{"formula": "C54 TiSi2", "sg": "Fddd", "case": "Mo substituting for Si, 1 in 24", "xc": "HSE06", "substitutional energy [eV]": 1.85}
{"formula": "VCs2Cl4Br2", "sg": "#139", "case": "Cs-site Rb (Rb_Cs), 1 of 8 replaced", "xc": "PBEsol", "substitutional energy [eV]": 0.20}
{"formula": "MoW4S10", "sg": "#160", "case": "S-site P (PS) (site 5 of 10), 1 of 30 replaced", "xc": "rVV10", "substitutional energy [eV]": 1.73}
{"formula": "Co4IrNb", "sg": "#216", "case": "Co-site Mn (MnCo), 1 of 16 replaced", "xc": "PBEsol", "substitutional energy [eV]": -0.13}
{"formula": "TlLi2I3", "sg": "#115", "case": "Tl-site Hg (HgTl), 1 of 4 replaced", "xc": "r2SCAN", "substitutional energy [eV]": 1.88}
{"formula": "MgCd4S3Se2", "sg": "Cm", "case": "Mn substituting for Cd (next to 4 Se), 1 in 12", "xc": "r2SCAN", "substitutional energy [eV]": -0.44}
{"formula": "GaInSSe", "sg": "#12", "case": "S-site As (AsS), 1 of 6 replaced", "xc": "LDA", "remark": "doubtful: it includes the strain energy of another functional's geometry", "substitutional energy [eV]": 1.91}
{"formula": "Ga2Te5 (digallium pentatelluride)", "sg": "#87", "case": "Ga-site Pb (PbGa), 1 of 16 replaced", "xc": "r2SCAN", "substitutional energy [eV]": 1.02}
{"formula": "Al5CuHf", "sg": "#123", "case": "Cu-site Mn (MnCu), 1 of 4 replaced", "xc": "vdW-DF2", "remark": "doubtful: it includes the strain energy of another functional's geometry", "substitutional energy [eV]": -1.52}
{"formula": "CrMoNbTa", "sg": "#216", "case": "Mo-site vanadium, 1 of 8 replaced", "xc": "PBEsol", "substitutional energy [eV]": 0.29}
{"formula": "Te3As4", "sg": "#166", "case": "As-site P (PAs) (3-fold site), 1 of 16 replaced", "xc": "rVV10", "substitutional energy [eV]": 0.32}
{"formula": "delafossite CuLaO2", "sg": "#166", "case": "Cu-site Rh (RhCu), 1 of 8 replaced", "xc": "r2SCAN", "substitutional energy [eV]": 1.61}
{"formula": "TiCu2AgS4", "sg": "#121", "case": "S-site Sb (SbS), 1 of 16 replaced", "xc": "r2SCAN", "substitutional energy [eV]": 1.59}
{"formula": "Tl2TeCl2Br4", "sg": "#12", "case": "Tl-site In (InTl), 1 of 8 replaced", "xc": "r²SCAN+rVV10", "substitutional energy [eV]": 0.56}
{"formula": "Al2Cs2As2O9", "sg": "#2", "case": "As-site P (PAs), 1 of 8 replaced", "xc": "PBEsol", "substitutional energy [eV]": -3.94}
{"formula": "Sc3MgN", "sg": "#1", "case": "N-site S (SN) (site 2 of 2), 1 of 6 replaced", "xc": "HSE06", "substitutional energy [eV]": 0.45}
{"formula": "Co2Ti2Y", "sg": "#139", "case": "Co-site Cu (CuCo), 1 of 10 replaced", "xc": "PET-OMat-S (machine-learned potential)", "substitutional energy [eV]": 0.76}
{"formula": "Ge3AsP2", "sg": "#12", "case": "Ge-site Al (AlGe) (next to 1 Ge and 3 P), 1 of 18 replaced", "xc": "HSE06+D3(BJ)", "remark": "doubtful: it includes the strain energy of another functional's geometry", "substitutional energy [eV]": -0.40}
{"formula": "CoV3", "sg": "#223", "case": "vanadium-site Pb (Pb_V), 1 of 24 replaced", "xc": "HSE06", "substitutional energy [eV]": 2.40}
{"formula": "Al3Cu2Sr", "sg": "#63", "case": "Al-site Sn (SnAl) (7-fold site), 1 of 12 replaced", "xc": "PET-MAD-S 1.6 (machine-learned potential)", "substitutional energy [eV]": 0.31}
{"formula": "Mn5Si3-type Zr5Si3", "sg": "#193", "case": "Zr-site Ta (TaZr) (8-fold site), 1 of 20 replaced", "xc": "optB88-vdW", "remark": "doubtful: it includes the strain energy of another functional's geometry", "substitutional energy [eV]": 0.39}
{"formula": "CrMoV2", "sg": "#225", "case": "Mo-site Hf (Hf_Mo), 1 of 8 replaced", "xc": "PET-OMat-S (machine-learned potential)", "substitutional energy [eV]": 1.14}
{"formula": "cubic scandium sesquioxide", "sg": "#206", "case": "O-site Si (SiO), 1 of 24 replaced", "xc": "r2SCAN", "substitutional energy [eV]": 9.70}
{"formula": "Au3Cu", "sg": "C2/m", "case": "Pt substituting for Au (site 2 of 3), 1 in 24", "xc": "HSE06", "remark": "doubtful: it includes the strain energy of another functional's geometry", "substitutional energy [eV]": -0.25}
{"formula": "GeSi5", "sg": "#3", "case": "Ge-site C (CGe), 1 of 8 replaced", "xc": "N12", "remark": "doubtful: it includes the strain energy of another functional's geometry", "substitutional energy [eV]": 1.24}
{"formula": "Ga2InN2As", "sg": "#156", "case": "In-site Eu (EuIn) (site 2 of 2), 1 of 8 replaced", "xc": "PET-OMat-S (machine-learned potential)", "substitutional energy [eV]": -1.46}
{"formula": "Au2Y7Te2", "sg": "#44", "case": "Au-site Ag (AgAu), 1 of 6 replaced", "xc": "HSE06", "substitutional energy [eV]": 1.44}
{"formula": "BiCu", "case": "Bi-site Sb (SbBi) (11-fold site) in a sheet, 1 of 16 replaced", "xc": "HSE06", "substitutional energy [eV]": 0.07}
{"formula": "Hg2Zn3S5", "sg": "Cm", "case": "Au substituting for Zn (site 3 of 3), 1 in 9", "xc": "PBEsol", "substitutional energy [eV]": 2.48}
{"formula": "orthorhombic diantimony trisulfide", "case": "Sb-site Au (AuSb) (5-fold site), 1 of 16 replaced", "xc": "PBEsol", "remark": "doubtful: it includes the strain energy of another functional's geometry", "substitutional energy [eV]": 1.71}
{"formula": "ZnCuNiSr", "sg": "#160", "case": "Ni-site Co (CoNi), 1 of 8 replaced", "xc": "r²SCAN+rVV10", "remark": "doubtful: it includes the strain energy of another functional's geometry", "substitutional energy [eV]": 1.02}
{"formula": "Cr2AlC (chromium aluminium carbide)", "sg": "#160", "case": "Cr-site Ti (TiCr) (site 2 of 2), 1 of 14 replaced", "xc": "r2SCAN", "substitutional energy [eV]": -1.40}